DFT results

crystal & space group & system & method & mean electron mass [electron masses] \\
\hline
Cu2ZnSnS4 & I-4 & - & r2SCAN & 0.14 \\
ferroelectric Ta2Bi2SrO9 & - & - & r2SCAN & 0.56 \\
orthorhombic Ag2BaSe2 & Pnma, No. 62 & - & r2SCAN+rVV10 & 0.21 \\
SrCa2CdO4 & Cmmm & - & r2SCAN & 0.35 \\
anti-Ruddlesden-Popper Sr4Sb2O & I4/mmm & - & r2SCAN & 0.27 \\
tetragonal Ga3LiSb2Se2 & P-4m2, No. 115 & - & r2SCAN & 0.08 \\
tetragonal Hg2RbAsBr2 & P-4m2, No. 115 & - & r2SCAN+rVV10 & 0.14 \\
hexagonal ZrCl2 & P6_3/mmc, No. 194 & carriers: electrons & HSE06 with spin-orbit coupling where it matters & 0.79 \\
TlI & Cmcm & - & r2SCAN+rVV10 & 0.28 \\
tetragonal YNaGe2N4 & I-4, No. 82 & - & r2SCAN & 0.35 \\
tetragonal ZnMnBa2Sb2F2 & P-4m2, No. 115 & - & r2SCAN & 0.34 \\
tetragonal La2PbSe4 & I-42d, No. 122 & - & r2SCAN & 0.53 \\